DFT results

- amorphous-phase ZnSnO3, reaction Zn-O + NH3 → Zn-NH2 + H-O of one molecule with one Zn-O bond, at one 2.01 Å bond picked for a low transition state, with the attacked Zn bonded to 4 O, and the leaving O to 2 Sn and 1 Zn at angles of 98° and 132° to the bond, with the molecule beside it, before it reacts: r2SCAN+rVV10 (remark: a learned potential made the glass; other bonds change too) Bader charge on the attacked Zn atom 1.30 e, Bader charge on the leaving O atom -1.29 e, Bader charge q of the N from the incoming molecule -1.31 e, net Bader charge on the transferring H 0.47 e